DFT results

CBrN (space group P4/nmm, tetragonal), at 0.5 GPa | HSE06+BSE | binding energy of the lowest direct exciton 2.503 eV | energy of the lowest bright exciton 4.278 eV | refractive index at 589 nm with excitons 1.782